At the DFT (r2SCAN) level, an O atom (bonded to 2 Ga and 1 Zn; to 1 In, 1 Ga and 1 Zn without the defect; 3.66 Å from the defect) at an O vacancy holding two H (charge 0; as one H on metal and a hydroxyl; the missing O was bonded to 3 In; nearest metals In at 2.0 Å, In at 2.1 Å, In at 2.3 Å, Zn at 3.0 Å and Zn at 3.2 Å) in a-InGaZnO4 (remark: not checked against measurements; a learned potential made the glass; it may ionize in a larger cell; includes a lasting rearrangement of the glass; with the core hole its sign may differ) shows an initial-state O 1s core-level binding energy shift relative to the O average in the defect-free film of 0.31 eV and an O 1s binding energy shift without final-state effects, relative to the same atom in the absence of the defect of 0.31 eV.